First-principles data

Rb2U3O8(TeO3)2 (P-1) by DFT (r2SCAN) => electron Fröhlich coupling constant 23.3, Frohlich coupling strength for holes 8.13, averaged LO-phonon energy ELO 38 meV